Calculated properties

According to r2SCAN meta-GGA, A15 Mo3Al (Pm-3n) (at T = 300 K) has a cubic force at classical thermal amplitudes (% of harmonic) of 9, a 4ph percentage of the scattering rate of heat-carrying modes of 1 and a percentage contribution of tunneling to thermal conductivity of 1.
At the r2SCAN meta-GGA level, strontium copper oxychloride (Sr2CuO2Cl2) (I4/mmm) (at T = 600 K) shows a phononic part of the thermal conductivity for heat flow along the crystallographic a axis of 2.7 W m-1 K-1, a κ_ph ∥ b of 2.7 W m-1 K-1 and a lattice part of the thermal conductivity along c of 0.65 W m-1 K-1.
According to r2SCAN meta-GGA, MgZn3Se4 (P-43m) has an average on-site harmonic force constant for magnesium of 108 N/m, an average on-site harmonic force constant for zinc of 94 N/m and an average on-site harmonic force constant for selenium of 132 N/m.
At the r2SCAN meta-GGA level, WGe2 (I4/mmm) shows a resistivity ρ_a at T = 300 K of 33 μΩ-cm and a c-axis resistivity at 300 K of 20 μΩ-cm.
At the r²SCAN+U level, BaMg4Mn6O15 (Im-3m) shows a phonon band centre of 368 cm-1, a Debye temperature from the first moment of the phonon density of states of 705 K, a widest gap in the phonon density of states of 0 cm-1, an energy of zero-point lattice vibrations of 68.4 meV atom⁻¹ and a gravimetric heat capacity at constant volume (298 K) of 0.612 J/(g K).
At the HSE06 hybrid DFT level, K3(B12H12)I (R-3m) shows a clamped-ion dielectric permittivity ε(∞) of 2.89, a refractive index of 1.70, a birefringence of 0.005, a sub-bandgap reflectance of 0.067 and an electronic polarizability α_e of 31.0 Å³ per formula unit.
According to r²SCAN+U, Fe2MoO4 (C2/m) has an average on-site harmonic force constant for iron of 230 N/m, an average on-site harmonic force constant for molybdenum of 350 N/m and an average on-site harmonic force constant for oxygen of 197 N/m.
At the r²SCAN+rVV10 level, Sn3S4 (C2/m) (at T = 300 K) shows a phonon frequency below which 50% of the heat is carried for a grain size of 100 nm of 58 cm-1 and a phonon frequency below which 90% of the heat is carried for a grain size of 100 nm of 186 cm-1.
According to r2SCAN meta-GGA, lead aluminate (PbAl2O4) (Ama2) has an index of refraction for a-polarized light of 1.872, a refractive index for polarisation parallel to the b-axis of 1.837 and an index of refraction for c-polarized light of 1.872. When PbAl2O4 (phase not stated) is measured, the refractive index is 1.91 (at 589 nm, in the basal plane) and the refractive index is 1.85 (at 589 nm, along c).
At the r²SCAN+U level, ZnNiFe4O8 (R3m) shows a 1D u_rms(Zn) at 298 K of 0.074 angstrom, a 1D u_rms(Ni) at 298 K of 0.076 angstrom, a 1D u_rms(Fe) at 298 K of 0.070 angstrom and a 1D u_rms(O) at 298 K of 0.074 angstrom.
At the r2SCAN meta-GGA level, silicon disulfide (SiS2) (Pna21) shows a vibrational Helmholtz energy A_vib at 50 K of 56 meV atom⁻¹, a vibrational Helmholtz energy A_vib at 100 K of 54 meV atom⁻¹, a vibrational Helmholtz energy A_vib at 200 K of 42 meV atom⁻¹, a vibrational Helmholtz energy A_vib at 298 K of 22 meV atom⁻¹, a vibrational Helmholtz energy A_vib at 600 K of -78 meV atom⁻¹ and a vibrational Helmholtz energy A_vib at 1000 K of -267 meV atom⁻¹.
At the r2SCAN meta-GGA level, In2Ge2O7 (Fd-3m) (remark: without LO-TO splitting) shows a highest-frequency Γ mode without LO–TO splitting of 818 cm-1.